Calculated properties

crystal, system, theory, remark, NQCC C_Q for Ga-71 [MHz]
amorphous InGaZnO4 with a low mass density of 5.24 g cm⁻³, "Ga atom (bonded to 4 O; 3.98 Å from the defect) at interstitial H (charge -1; as H on metal; nearest metals In at 1.8 Å, Zn at 2.0 Å, Zn at 2.4 Å, Zn at 2.5 Å and In at 3.2 Å)", HSE06 on r2SCAN geometries, such values missed their lab check; a learned potential made the glass; usually not the lowest form at this charge, -22.5